LiBr (Pm-3m) | PBEsol | energy relative to the wurtzite structure 245.0 meV/atom